Simulation summary

Task: estimate the PET-OMAD-S (machine-learned potential) result for AuGaClBr3 (P1).
Answer: G_VRH 1.95 GPa, Young's modulus (Voigt–Reuss–Hill average) 4.74 GPa, Poisson's ratio νH in the Hill approximation 0.217, longitudinal acoustic velocity (polycrystalline average) 1.108 km/s, speed of sound (shear waves, polycrystal) 0.666 km/s and Debye temperature (elastic) 67.60 K

Task: estimate the r²SCAN+D3(BJ) result for Hf2ZrSe4Te2 (Cm) (cell parameters taken from Hf2TiSe4Te2).
Answer: N(E) within ~0.2 eV of EF 0.128 states/eV per atom

Task: estimate the WC result for Ni4Cu3Zn (I4/mmm) (remark: doubtful: it includes the strain energy of another functional's geometry).
Answer: formation enthalpy 0.0 eV atom⁻¹

Q: What does r2SCAN give for Rh4AgCu (Amm2)?
A: The Debye temperature (elastic) is 330.0 K.

Q: What does r2SCAN give for Ca2TaPbO6 (R3)?
A: The calculated band gap is 0.0 eV.

Q: What does PBEsol give for LiNbO3-type ZnSnO3 (R3c) (-0.75% biaxial strain in the (11-20) plane)?
A: The directionally averaged hole effective mass (harmonic mean) is 2.341 m_e, the elastic strain energy is 1.283 meV per atom and the direction-averaged in-plane stress σip (positive for tension) is -2.189 GPa.

Task: estimate the HSEsol result for Ba2AuCuP2 (P-6m2) (under 6 GPa pressure).
Answer: calculated band gap 0.0 eV

Task: estimate the MACE-MPA-0 (machine-learned potential) result for Nb2TiWC4 (P3m1).
Answer: formation enthalpy -0.1 eV atom⁻¹